## Ba2PdCuSn4 in Amm2
r2SCAN results
reflectance at 450 nm: 41 %
reflectance at 550 nm: 46 %
reflectance at 633 nm: 47 %
reflectance at 650 nm: 48 %

## Hf3CuO in Cmcm
r2SCAN results
reflectance at 450 nm: 47 %
reflectance at 550 nm: 49 %
reflectance at 633 nm: 51 %
reflectance at 650 nm: 51 %

## Ti3SbS8 in R-3m
r2SCAN+rVV10 results
reflectance at 450 nm: 25 %
reflectance at 550 nm: 34 %
reflectance at 633 nm: 37 %
reflectance at 650 nm: 38 %

## Cu8Zn in I4/mmm
r2SCAN results
reflectance at 450 nm: 58 %
reflectance at 550 nm: 67 %
reflectance at 633 nm: 82 %
reflectance at 650 nm: 85 %

## Sc2Pd2Ga3 in C2/m
r2SCAN results
reflectance at 450 nm: 46 %
reflectance at 550 nm: 50 %
reflectance at 633 nm: 56 %
reflectance at 650 nm: 58 %

## Cu3Co3Te8 in R-3m
r2SCAN results
reflectance at 450 nm: 42 %
reflectance at 550 nm: 50 %
reflectance at 633 nm: 49 %
reflectance at 650 nm: 49 %

## MoFe3 in Fm-3m
r2SCAN results
reflectance at 450 nm: 55 %
reflectance at 550 nm: 57 %
reflectance at 633 nm: 56 %
reflectance at 650 nm: 56 %

## Sr2ZnAs2 in P-6m2
r2SCAN+rVV10 results
reflectance at 450 nm: 36 %
reflectance at 550 nm: 34 %
reflectance at 633 nm: 35 %
reflectance at 650 nm: 35 %

## MgCu2-type ZrFe2
r2SCAN results
reflectance at 450 nm: 53 %
reflectance at 550 nm: 59 %
reflectance at 633 nm: 60 %
reflectance at 650 nm: 61 %

## La3Pd4Zn4 in C2/m
r2SCAN results
reflectance at 450 nm: 46 %
reflectance at 550 nm: 52 %
reflectance at 633 nm: 64 %
reflectance at 650 nm: 65 %

## Ti5Fe6Al in Immm
r2SCAN results
reflectance at 450 nm: 61 %
reflectance at 550 nm: 58 %
reflectance at 633 nm: 57 %
reflectance at 650 nm: 56 %

## BaPt2Sb2 in C2/m
r2SCAN results
reflectance at 450 nm: 38 %
reflectance at 550 nm: 44 %
reflectance at 633 nm: 49 %
reflectance at 650 nm: 50 %

## Ca2AgZn16 in R3m
r2SCAN results
reflectance at 450 nm: 71 %
reflectance at 550 nm: 68 %
reflectance at 633 nm: 67 %
reflectance at 650 nm: 67 %

## La2Pd3Al9 in Cmcm
r2SCAN results
reflectance at 450 nm: 57 %
reflectance at 550 nm: 57 %
reflectance at 633 nm: 57 %
reflectance at 650 nm: 58 %

## Ca8As5Se in I-4
r2SCAN+rVV10 results
reflectance at 450 nm: 36 %
reflectance at 550 nm: 27 %
reflectance at 633 nm: 22 %
reflectance at 650 nm: 21 %

## Mg3Ag12Al in P4/mmm
r2SCAN results
reflectance at 450 nm: 55 %
reflectance at 550 nm: 79 %
reflectance at 633 nm: 94 %
reflectance at 650 nm: 95 %